With r2SCAN+rVV10, we obtain for a Pd$_{Li}$ center in AgBa$_{2}$LiP$_{2}$ [#187] (1 in 4) an energy of substitution of 0.59 eV.